Simulation summary

Task: estimate the DFT-r2SCAN result for NaCl-type indium monoselenide (+1% [001] uniaxial strain).
Answer: density 6.377 g/cc, average nearest-neighbor distance 2.919 Å, minimum first-shell distance around In 2.919 Å, maximum first-shell bond length around indium 2.961 Å and average lateral strain -0.419 %
In experiments on unstrained InSe (phase not stated), the density is 5.55 g/cm³.